Calculated properties

BiRuO5 (P1) by r2SCAN+rVV10 => energy of exfoliation 16.5 meV/Å²
Sr6ScAl(BO3)6 (R-3) by hybrid DFT (HSE06) => calculated direct band gap 6.92 eV, calculated E<sub>g</sub>^SOC 6.89 eV
AlCo<sub>2</sub>Mn<sub>2</sub> (I4/mmm) by DFT (r2SCAN) => maximum local moment m<sub>max</sub> 3.42 μ_B, μ_0M_s 0.00 T, modulus of the electron spin polarization P(E<sub>F</sub>) 0.00 %, energetic preference for ferromagnetism over the lowest-lying alternative ordering -113 meV per magnetic atom
rutile HfO<sub>2</sub>, H<sub>i</sub> by r2SCAN, against HSE06's band edges => E<sub>C</sub> − E<sub>D</sub> 1.59 eV, acceptor level above the VBM 4.04 eV, min(E<sub>T</sub> − E<sub>V</sub>, E<sub>C</sub> − E<sub>T</sub>) for the deepest defect level 1.59 eV, formation energy of H_i⁺ at the VBM relative to H<sub>2</sub> gas -1.85 eV
ScNi<sub>2</sub>BiO<sub>6</sub> (R3) by hybrid DFT (HSE06) => total magnetic moment per atom 0.00 Bohr magnetons per atom
Hg3Zn3Se4S2 (P-421m) by r2SCAN+rVV10 => elastic shear modulus 20 GPa, E 53 GPa
CoFe<sub>2</sub>Si<sub>3</sub> (Cmmm) by DFT (r2SCAN) => incompressibility 238 GPa
NaTaN2 (I-42d) by hybrid DFT (HSE06) => calculated energy gap 3.79 eV
ThScYCsTe<sub>2</sub> (P4mm) by DFT (r2SCAN) => ΔE<sub>f</sub> -0.99 eV atom⁻¹
Pd<sub>3</sub>MgTe<sub>6</sub> (P-31m) by DFT (PBEsol) => mean atomic volume 23.9 A^3/atom
RhAcSi<sub>3</sub>(111) surface (C2/m) by DFT (r2SCAN) => specific surface energy 1.12 J m⁻²
MnTiGe (P-62m) by DFT (r2SCAN) => elastic shear modulus 76 GPa, E 186 GPa
PtHf<sub>2</sub>N(001) surface (Cmcm) by DFT (r2SCAN) => work function φ 3.86 eV
BeNiAl4O8 (Cmc21), (021) surface by r2SCAN+U => specific surface energy 1.85 J m⁻²
MgHg2Se2S (Cmc21) by derived from a search for surface states (r2SCAN+rVV10) => surface band gap as a percentage of the bulk gap at the semi-local level 100 %
Zn<sub>2</sub>Rh<sub>3</sub>Ca (P6/mmm) by DFT (PBEsol) => mean atomic volume 16.5 A^3/atom